Q: What does DFT-PBEsol give for InN₂Tl (space group P3m1, trigonal) ((10-10) in-plane biaxial strain of -1%)?
A: The unit-cell edge length c is 11.55 angstrom, the ρ is 8.931 g/cc, the average nearest-neighbor distance is 2.174 angstrom, the shortest N–neighbor distance in the first coordination shell is 2.148 angstrom, the longest N–X distance (X = first-shell neighbor) is 2.246 angstrom and the lattice strain perpendicular to the (10-10) planes is 0.987 %.